Ti2BiAlO6 in R3 by SevenNet-0 (machine-learned potential) → atomic volume 11.3 Å³ per atom